DFT results

* Ag2TeS (P21, #4): r²SCAN per-atom electron population of the occupied S(3p) states 4.7, band center ε_3p − E_VBM of occupied S states -3.36 eV
* Ag4Au3 (Immm, #71): r²SCAN E_form -0.07 eV/atom